Formula, System, Functional, Remark, Common logarithm of the reaction equilibrium constant at 25 °C
aqueous-phase addition reaction [WO4]²⁻ + C2H2O4 → [WO2(C2O4)(OH)2]²⁻, "ligand, in any protonation state: oxalate", PBE0-D3(BJ)/SMD//B3LYP-D4 with 12 explicit outer waters, "not checked against measurements, and ωB97M-V/SMD's mean absolute error on binding constants is 1.8 log units", 9.1